First-principles data

Q: What does r²SCAN+D3(BJ) give for ordered GaSe₀.₅S₀.₅ in R3m, No. 160 (+2.25% shear strain between [1-100] and [0001])?
A: The harmonic mean of the directional hole effective masses is 0.393 m_0, the strain energy per atom is 0.407 meV atom⁻¹ and the shear stress σ_s is 0.250 GPa.

Task: estimate the GLLB-SC result for Li4SiGeO6 in Cm (+1.2% uniaxial strain along [001]) (remark: doubtful: the differences between the cells may be largely numerical noise or rounding).
Answer: harmonic mean of the directional hole effective masses 3.140 m_0